{"compound": "attack of two HF molecules in water that cleaves the Si–O bond of Si(OH)3-OSiH3 (a molecular model of SiO2)", "system": "3 further explicit waters, etchant at 1 mol/L, its parts already together, associative path", "method": "DLPNO-CCSD(T)/CBS//B3LYP-D4 plus ωB97M-V/SMD solvation", "remark": "this method missed its lab check; the change with temperature is unreliable", "log10 of the per-bond transition state theory rate in s⁻¹ at 80 °C with 1 M preformed etchant complex": 1.3}
{"compound": "aqueous reaction Si(NH2)F2-NHSiH3 + OH⁻ (Si–N scission, SiN_x cluster model)", "system": "3 further explicit waters, etchant at 1 mol/L, associative path", "method": "DLPNO-CCSD(T)/CBS//B3LYP-D4 plus ωB97M-V/SMD solvation", "remark": "this method missed its lab check; the change with temperature is unreliable; ωB97M-V's Si-N barriers are far below those from measured etch rates", "log10 of the Eyring rate constant per bond (s⁻¹) at 80 °C and 1 M etchant": 4.0}
{"compound": "Si–Sn bond oxidation in SiH3-SnH3 (SiGeSn model cluster) by aqueous HO2⁻", "system": "3 further explicit waters, etchant at 1 mol/L, multistep oxidation", "method": "PBE0-D3(BJ)/SMD//B3LYP-D4", "remark": "this method missed its lab check; the change with temperature is unreliable", "log10 of the Eyring rate constant per bond (s⁻¹) at 80 °C and 1 M etchant": 6.2}
{"compound": "the aqueous oxidation of the Si-As bond of Si(OH)3-AsH2 (a cluster model of arsenic-doped silicon) by peracetic acid", "system": "3 further explicit waters, etchant at 1 mol/L, multistep oxidation", "method": "ωB97M-V/C-PCM//B3LYP-D4", "remark": "this method missed its lab check; the change with temperature is unreliable; B3LYP-D4 and ωB97M-V disagree, so the saddle may be misplaced", "log10 of the Eyring rate constant per bond (s⁻¹) at 80 °C and 1 M etchant": -2.0}
{"compound": "the aqueous cleavage of the Si-H bond of Si-H at a corner of a ten-atom cage cut from silicon and capped with H, as on a (111) face (a cluster model of silicon) by HF2⁻", "system": "3 further explicit waters, etchant at 1 mol/L, associative path", "method": "PBE0-D3(BJ)/SMD//B3LYP-D4", "remark": "this method missed its lab check; the change with temperature is unreliable", "log10 of the Eyring rate constant per bond (s⁻¹) at 80 °C and 1 M etchant": -6.4}
{"compound": "AlF2(H2O)–OAl(OH)2(H2O) + H2O (aqueous Al–O cleavage, Al2O3 cluster model)", "system": "3 further explicit waters, in pure water, hydrolysis", "method": "r2SCAN-D4/SMD//B3LYP-D4", "remark": "this method missed its lab check; the change with temperature is unreliable; the metal has fewer neighbors than in many solids, so may react far more easily than its film; the metal may hold too few waters; ωB97M-V's barriers on metals are below measured ones; forms with a further bridge, which can be much lower, were left out", "lg(k/s⁻¹) per bond from Eyring theory in pure H2O at 80 °C": 5.9, "lg(k/s⁻¹) per bond from Eyring theory in pure H2O at 160 °C": 7.0}
{"compound": "aqueous cleavage of the Si-N bond of SiF-NH at a corner of the cage Si4(NH)6, whose other corners bear H (a cluster model of silicon nitride) by acid hydrolysis with H3O⁺", "system": "3 further explicit waters, etchant at 1 mol/L, associative path", "method": "PBE0-D3(BJ)/SMD//B3LYP-D4", "remark": "this method missed its lab check; the change with temperature is unreliable; ωB97M-V's Si-N barriers are far below those from measured etch rates", "log10 of the Eyring rate constant per bond (s⁻¹) at 80 °C and 1 M etchant": 9.3, "log10 of the Eyring rate constant per bond (s⁻¹) at 160 °C and 1 M etchant": 8.1}
{"compound": "wet-chemical oxidation of the Ge–Ge bond in the germanium model GeH(GeH3)(OH)-GeH3 with aqueous H2O2 as the oxidant", "system": "3 further explicit waters, etchant at 1 mol/L, multistep oxidation", "method": "LC-ωPBE-D3(BJ)/SMD//B3LYP-D4", "remark": "this method missed its lab check; the change with temperature is unreliable; ωB97M-V's barriers for Ge and SiGe are far above those from measured etch rates", "log10 of the Eyring rate constant per bond (s⁻¹) at 80 °C and 1 M etchant": -14.3}
{"compound": "the aqueous oxidation of the Si-H bond of SiHF2-H by HO2⁻", "system": "3 further explicit waters, etchant at 1 mol/L, multistep oxidation", "method": "DLPNO-CCSD(T)/CBS//B3LYP-D4 plus ωB97M-V/SMD solvation", "remark": "this method missed its lab check; the change with temperature is unreliable", "log10 of the Eyring rate constant per bond (s⁻¹) at 80 °C and 1 M etchant": 0.5}
{"compound": "F⁻-induced Ge–H bond scission in the SiGe model cluster Ge(GeH3)2(SiH3)–H in water", "system": "3 further explicit waters, etchant at 1 mol/L, direct path with no adduct", "method": "LC-ωPBE-D3(BJ)/SMD//B3LYP-D4", "remark": "this method missed its lab check; the change with temperature is unreliable; ωB97M-V's barriers for Ge and SiGe are far above those from measured etch rates", "log10 of the Eyring rate constant per bond (s⁻¹) at 80 °C and 1 M etchant": -15.6}
{"compound": "aqueous cleavage of the Ge-F bond of Ge(OH)3-F by H2O2 (keeping its O-O bond)", "system": "3 further explicit waters, etchant at 1 mol/L, associative path", "method": "LC-ωPBE-D3(BJ)/SMD//B3LYP-D4", "remark": "this method missed its lab check; the change with temperature is unreliable", "log10 of the Eyring rate constant per bond (s⁻¹) at 80 °C and 1 M etchant": 3.0}
{"compound": "aqueous HO2⁻ oxidation of the Ge–Si bond in SiGe below its native oxide (modeled by the cluster Ge(OSiH3)3-SiH3)", "system": "3 further explicit waters, etchant at 1 mol/L, multistep oxidation", "method": "ωB97M-V/C-PCM//B3LYP-D4", "remark": "this method missed its lab check; the change with temperature is unreliable; another path, with a much lower barrier, may be taken instead; ωB97M-V's barriers for Ge and SiGe are far above those from measured etch rates", "log10 of the Eyring rate constant per bond (s⁻¹) at 80 °C and 1 M etchant": 4.9}
{"compound": "the aqueous cleavage of the Ga-N bond of GaCl2(H2O)-NH2 (a cluster model of GaN) by H3PO4", "system": "3 further explicit waters, etchant at 1 mol/L, a path on which the metal first binds the new group", "method": "LC-ωPBE-D3(BJ)/SMD//B3LYP-D4", "remark": "this method missed its lab check; the change with temperature is unreliable; the metal has fewer neighbors than in many solids, so may react far more easily than its film; the metal may hold too few waters; ωB97M-V's barriers on metals are below measured ones", "log10 of the Eyring rate constant per bond (s⁻¹) at 80 °C and 1 M etchant": 2.7, "log10 of the Eyring rate constant per bond (s⁻¹) at 160 °C and 1 M etchant": 2.6}
{"compound": "oxidation of the silicon–hydrogen bond of SiF3-H with H2O2 in aqueous medium", "system": "3 further explicit waters, etchant at 1 mol/L, multistep oxidation", "method": "LC-ωPBE-D3(BJ)/SMD//B3LYP-D4", "remark": "this method missed its lab check; the change with temperature is unreliable", "log10 of the Eyring rate constant per bond (s⁻¹) at 80 °C and 1 M etchant": -2.3}
{"compound": "oxidation of the Si–Si bond in the silicon cluster model Si(SiH3)3-SiH3 by HO2⁻ in aqueous solution", "system": "3 further explicit waters, etchant at 1 mol/L, multistep oxidation", "method": "ωB97M-V/C-PCM//B3LYP-D4", "remark": "this method missed its lab check; the change with temperature is unreliable", "log10 of the Eyring rate constant per bond (s⁻¹) at 80 °C and 1 M etchant": 6.7}
{"compound": "aqueous reaction SiF3-N(SiH3)2 + OH⁻ (Si–N scission, SiN_x cluster model)", "system": "3 further explicit waters, etchant at 1 mol/L, associative path", "method": "PBE0-D3(BJ)/SMD//B3LYP-D4", "remark": "this method missed its lab check; the change with temperature is unreliable; ωB97M-V's Si-N barriers are far below those from measured etch rates", "log10 of the Eyring rate constant per bond (s⁻¹) at 80 °C and 1 M etchant": 0.5}
{"compound": "the aqueous cleavage of the Si-Si bond of Si(SiH3)2(OH)-SiH3 (a cluster model of silicon) by HF with H3O⁺", "system": "3 further explicit waters, etchant at 1 mol/L, its parts already together, associative path", "method": "LC-ωPBE-D3(BJ)/SMD//B3LYP-D4", "remark": "this method missed its lab check; the change with temperature is unreliable", "log10 of the per-bond transition state theory rate in s⁻¹ at 80 °C with 1 M preformed etchant complex": -9.6}
{"compound": "aqueous scission of the silicon–oxygen bond in Si(OH)3-OSi(OH)3 (a molecular model for SiO2) by H3PO4 in the presence of H3O⁺", "system": "3 further explicit waters, etchant at 1 mol/L, its parts already together, associative path", "method": "PBE0-D3(BJ)/SMD//B3LYP-D4", "remark": "this method missed its lab check; the change with temperature is unreliable", "log10 of the per-bond transition state theory rate in s⁻¹ at 80 °C with 1 M preformed etchant complex": 2.7, "log10 of the per-bond transition state theory rate in s⁻¹ at 160 °C with 1 M preformed etchant complex": 2.4}
{"compound": "the aqueous cleavage of the Y-O bond of Y(OH)2(H2O)-OSi(OH)3 (a cluster model of a silicate of Y) by H3PO4", "system": "3 further explicit waters, etchant at 1 mol/L, a path on which the metal first binds the new group", "method": "r2SCAN-D4/SMD//B3LYP-D4", "remark": "this method missed its lab check; the change with temperature is unreliable; rough, as its top isn't a saddle; the metal has fewer neighbors than in many solids, so may react far more easily than its film; the metal may hold too few waters; ωB97M-V's barriers on metals are below measured ones; forms with a further bridge, which can be much lower, were left out", "log10 of the Eyring rate constant per bond (s⁻¹) at 80 °C and 1 M etchant": 6.1, "log10 of the Eyring rate constant per bond (s⁻¹) at 160 °C and 1 M etchant": 7.3}
{"compound": "the aqueous cleavage of the In-Sb bond of InCl2(H2O)-SbH2 (a cluster model of InSb) by HBr", "system": "3 further explicit waters, etchant at 1 mol/L, its parts already together, a path on which the metal first binds the new group", "method": "r2SCAN-D4/SMD//B3LYP-D4", "remark": "this method missed its lab check; the change with temperature is unreliable; the metal has fewer neighbors than in many solids, so may react far more easily than its film; the metal may hold too few waters; ωB97M-V's barriers on metals are below measured ones", "log10 of the per-bond transition state theory rate in s⁻¹ at 80 °C with 1 M preformed etchant complex": 0.8}
{"compound": "aqueous cleavage of the Si-Si bond of Si(BH3⁻)(SiH3)(OH)-SiH3 (a cluster model of silicon with boron) by water", "system": "3 further explicit waters, in pure water, direct path with no adduct", "method": "r2SCAN-D4/SMD//B3LYP-D4", "remark": "this method missed its lab check; the change with temperature is unreliable", "lg(k/s⁻¹) per bond from Eyring theory in pure H2O at 80 °C": -5.2, "lg(k/s⁻¹) per bond from Eyring theory in pure H2O at 160 °C": -3.4}
{"compound": "aqueous cleavage of the Si-N bond of SiH(NH2)2-NHSiH3 (a cluster model of hydrogen-rich nitride or polysilazane) by F⁻", "system": "3 further explicit waters, etchant at 1 mol/L, associative path", "method": "r2SCAN-D4/SMD//B3LYP-D4", "remark": "this method missed its lab check; the change with temperature is unreliable; ωB97M-V's Si-N barriers are far below those from measured etch rates", "log10 of the Eyring rate constant per bond (s⁻¹) at 80 °C and 1 M etchant": 2.2}
{"compound": "Si–Si bond cleavage by aqueous F⁻ at the (100)-like SiH(OH)-Si edge site of the H-terminated Si10 cage cluster", "system": "3 further explicit waters, etchant at 1 mol/L, associative path", "method": "ωB97M-V/C-PCM//B3LYP-D4", "remark": "this method missed its lab check; the change with temperature is unreliable", "log10 of the Eyring rate constant per bond (s⁻¹) at 80 °C and 1 M etchant": 4.6}
{"compound": "aqueous-phase reaction of HF with SiH2(SiH3)-SiH3 (Si cluster model) that breaks the Si-Si bond", "system": "3 further explicit waters, etchant at 1 mol/L, direct path with no adduct", "method": "ωB97M-V/C-PCM//B3LYP-D4", "remark": "this method missed its lab check; the change with temperature is unreliable", "log10 of the Eyring rate constant per bond (s⁻¹) at 80 °C and 1 M etchant": -5.0}
{"compound": "Hf–O bond cleavage in Hf(OH)3-OHf(OH)3 (a cluster model of HfO2) by OH⁻ in aqueous solution", "system": "1 further explicit water, etchant at 1 mol/L, hydrolysis", "method": "r2SCAN-D4/SMD//B3LYP-D4", "remark": "this method missed its lab check; the change with temperature is unreliable; the metal has fewer neighbors than in many solids, so may react far more easily than its film; the metal may hold too few waters; with so few waters the separated reactants lie too high, so the etchant seems too reactive; ωB97M-V's barriers on metals are below measured ones; forms with a further bridge, which can be much lower, were left out", "log10 of the Eyring rate constant per bond (s⁻¹) at 80 °C and 1 M etchant": 5.1}
{"compound": "attack of two HF molecules in water that cleaves the Si–O bond of Si(OH)F2-OSiH3 (a molecular model of SiO2)", "system": "3 further explicit waters, etchant at 1 mol/L, its parts already together, associative path", "method": "r2SCAN-D4/SMD//B3LYP-D4", "remark": "this method missed its lab check; the change with temperature is unreliable", "log10 of the per-bond transition state theory rate in s⁻¹ at 80 °C with 1 M preformed etchant complex": 6.8}
{"compound": "the aqueous oxidation of the Ge-Sn bond of GeH2(OH)-SnH3 (a cluster model of GeSn) by peracetic acid", "system": "3 further explicit waters, etchant at 1 mol/L, one-step oxidation", "method": "ωB97M-V/C-PCM//B3LYP-D4", "remark": "this method missed its lab check; the change with temperature is unreliable; B3LYP-D4 and ωB97M-V disagree, so the saddle may be misplaced; probably too high, as this functional overestimates saddles with a long O-O bond", "log10 of the Eyring rate constant per bond (s⁻¹) at 80 °C and 1 M etchant": -7.2}
{"compound": "Si–N bond cleavage in Si(OH)3-NHBH2 (a cluster model of SiBN) by HF in aqueous solution", "system": "3 further explicit waters, etchant at 1 mol/L, associative path", "method": "r2SCAN-D4/SMD//B3LYP-D4", "remark": "this method missed its lab check; the change with temperature is unreliable; ωB97M-V's Si-N barriers are far below those from measured etch rates", "log10 of the Eyring rate constant per bond (s⁻¹) at 80 °C and 1 M etchant": 2.3}
{"compound": "the aqueous cleavage of the Zn-O bond of Zn(OH)(H2O)2-OIn(OH)2(H2O) (a cluster model of an oxide of In, Ga, Zn or Sn, such as IGZO or ITO) by H3PO4", "system": "3 further explicit waters, etchant at 1 mol/L, a path on which the metal first binds the new group", "method": "ωB97M-V/C-PCM//B3LYP-D4", "remark": "this method missed its lab check; the change with temperature is unreliable; the metal has fewer neighbors than in many solids, so may react far more easily than its film; the metal may hold too few waters; ωB97M-V's barriers on metals are below measured ones; forms with a further bridge, which can be much lower, were left out", "log10 of the Eyring rate constant per bond (s⁻¹) at 80 °C and 1 M etchant": 9.0, "log10 of the Eyring rate constant per bond (s⁻¹) at 160 °C and 1 M etchant": 9.7}
{"compound": "B–F bond cleavage in [B(OH)F2-F]⁻ by OH⁻ in aqueous solution", "system": "3 further explicit waters, etchant at 1 mol/L, dissociative path", "method": "PBE0-D3(BJ)/SMD//B3LYP-D4", "remark": "this method missed its lab check; the change with temperature is unreliable; continuum solvation is poor at so high a charge", "log10 of the Eyring rate constant per bond (s⁻¹) at 80 °C and 1 M etchant": -1.4}
{"compound": "Si-O hydrolysis step in acidic wet etching of SiO2 (modeled by the SiF3-OSiF3 cluster) with aqueous H3O⁺", "system": "3 further explicit waters, etchant at 1 mol/L, associative path", "method": "ωB97M-V/C-PCM//B3LYP-D4", "remark": "this method missed its lab check; the change with temperature is unreliable; probably too high, as the hydronium must stay beside the bond", "log10 of the Eyring rate constant per bond (s⁻¹) at 80 °C and 1 M etchant": -2.1, "log10 of the Eyring rate constant per bond (s⁻¹) at 160 °C and 1 M etchant": -1.5}
{"compound": "Ge–O bond cleavage in Ge(GeH3)3–OH (germanium cluster model) by HF in aqueous solution", "system": "3 further explicit waters, etchant at 1 mol/L, direct path with no adduct", "method": "PBE0-D3(BJ)/SMD//B3LYP-D4", "remark": "this method missed its lab check; the change with temperature is unreliable", "log10 of the Eyring rate constant per bond (s⁻¹) at 80 °C and 1 M etchant": -0.2}